the O/Al(111) system at an applied strain of -2% was studied in the mean of r2SCAN and BEEF-vdW (remark: may be unconverged), where its change in work function at 1/4 ML equals -0.10 eV.